Computed values

We ran WC on cubic ZnPtNbLi (#216) and found that its orientationally averaged effective hole mass (harmonic average) is 0.215 m_e.
We ran DFT (r2SCAN) on orthorhombic Ga3Sc4N7 (#71) and found that its orientationally averaged effective hole mass (harmonic average) is 0.479 m_e.
We ran DFT (r2SCAN) on trigonal Pb3SnHg4S4 (#156) and found that its orientationally averaged effective hole mass (harmonic average) is 0.753 m_e and its mixing enthalpy with respect to P3m1 HgSnS and P3m1 HgPbS is -5.435 meV atom⁻¹.
When hexagonal GaScCO (#186) is calculated with DFT-PBEsol, the orientationally averaged effective hole mass (harmonic average) is 0.515 m_e, the VRH shear modulus G is 108.8 GPa, the Hill Young's modulus E_H is 270.9 GPa, the elastic stiffness constant C11 is 347.9 GPa and the elastic stiffness constant C12 is 87.77 GPa.
When orthorhombic Zn4HgCdS2Te4 (#21) is calculated with DFT-PBEsol, the orientationally averaged effective hole mass (harmonic average) is 0.134 m_e, the VRH shear modulus G is 20.71 GPa, the Hill Young's modulus E_H is 55.05 GPa, the highest phonon frequency at q = 0 for the cell used in the calculation is 253.3 cm⁻¹, the mixing enthalpy with respect to I-4m2 CdZn2STe2 and I-4m2 HgZn2STe2 is 0.004 meV atom⁻¹ and the Poisson's ratio ν_H in the Hill approximation is 0.329.
We ran DFT (r2SCAN) on cubic ordered Ba0.25Ca0.75Te (#221) and found that its orientationally averaged effective hole mass (harmonic average) is 0.366 m_e.
When trigonal Zn5MgS4Se2 (#156) is calculated with DFT (r2SCAN), the orientationally averaged effective hole mass (harmonic average) is 0.460 m_e.
When trigonal TePBr (#156) is calculated with DFT (LDA), the orientationally averaged effective hole mass (harmonic average) is 0.541 m_e, the VRH shear modulus G is 23.21 GPa, the Hill Young's modulus E_H is 57.68 GPa, the elastic stiffness constant C11 is 96.62 GPa and the elastic stiffness constant C12 is 23.59 GPa.
When LuNbO4 (Cmc21) is calculated with rMS-RPBEl, the orientationally averaged effective hole mass (harmonic average) is 1.989 m_e.
We ran DFT (r2SCAN) on LiBa2CuO4 (P4/mmm) (remark: doubtful) and found that its orientationally averaged effective hole mass (harmonic average) is 1.170 m_e.
When CaMg2Al2N4 (Cm) is calculated with DFT (LDA), the orientationally averaged effective hole mass (harmonic average) is 1.128 m_e.
When HgInGaTe4 (I-4) is calculated with DFT-PBEsol, the orientationally averaged effective hole mass (harmonic average) is 0.135 m_e, the VRH shear modulus G is 16.55 GPa, the Hill Young's modulus E_H is 41.80 GPa, the elastic stiffness constant C11 is 43.78 GPa and the elastic stiffness constant C12 is 23.82 GPa.
We ran DFT (r2SCAN) on orthorhombic Ga3In2AsP4 (#44) and found that its orientationally averaged effective hole mass (harmonic average) is 0.194 m_e.
When monoclinic PtSrAs2O8 (#12) is calculated with DFT (r2SCAN), the orientationally averaged effective hole mass (harmonic average) is 2.539 m_e.
We ran DFT-PBEsol on Al4PAs2Sb (R3m) and found that its orientationally averaged effective hole mass (harmonic average) is 0.263 m_e, its VRH shear modulus G is 37.11 GPa, its Hill Young's modulus E_H is 94.37 GPa, its elastic stiffness constant C11 is 124.8 GPa and its elastic stiffness constant C12 is 43.34 GPa.
When SnHg4Se5 (I-4) is calculated with DFT-PBEsol, the orientationally averaged effective hole mass (harmonic average) is 1.801 m_e, the VRH shear modulus G is 2.05 GPa, the Hill Young's modulus E_H is 6.05 GPa, the elastic stiffness constant C11 is 47.82 GPa and the elastic stiffness constant C12 is 43.09 GPa.
When Ga4PAsSb2 (Pmm2) is calculated with mTASK, the orientationally averaged effective hole mass (harmonic average) is 0.128 m_e.
When orthorhombic Hf2ZnCaO6 (#44) is calculated with DFT (LDA), the orientationally averaged effective hole mass (harmonic average) is 1.156 m_e.
When orthorhombic ordered Mg0.5Cd0.5O (#59) is calculated with DFT (LDA), the orientationally averaged effective hole mass (harmonic average) is 1.294 m_e.
When monoclinic ScSeF (#12) is calculated with DFT (LDA), the orientationally averaged effective hole mass (harmonic average) is 0.675 m_e.
We ran vdW-DF-cx on triclinic AuPbSnBr7 (#1) (remark: doubtful) and found that its orientationally averaged effective hole mass (harmonic average) is 1.162 m_e.
We ran WC on trigonal Al3Ga3P4As2 (#156) and found that its orientationally averaged effective hole mass (harmonic average) is 0.244 m_e.
We ran DFT (r2SCAN) on orthorhombic CuAuAgSbS4 (#16) (remark: doubtful) and found that its orientationally averaged effective hole mass (harmonic average) is 0.817 m_e.
We ran DFT (LDA) on monoclinic Al2AgS3I (#8) (remark: doubtful) and found that its orientationally averaged effective hole mass (harmonic average) is 0.953 m_e.